Calculated properties

Compound	Symmetry	Case	Theory	Result
La5Ag2In	I4/mcm	neutral La vacancy (14-fold site), 32-atom cell	DFT-LDA	density of states within about 0.4 eV of the Fermi energy 1.321 states/eV per atom
RuFeMn8Ti10	#139	-	BEEF-vdW	net spin moment 0.10 Bohr magnetons per atom
(100) TiSc4Sb5 surface	#139	slab thickness = 8.1 Å	r2SCAN meta-GGA	average nearest-neighbor distance 2.831 Å; distance between the top and bottom atomic planes of the slab 6.725 Å; minimum distance between any two atoms 2.702 Å
Ba3SiO5	I4/mcm	Cu substituting for Si, 1 in 4	LDA+U	net spin magnetisation per cell 2.996 μB; maximum atom-resolved spin moment 0.889 μB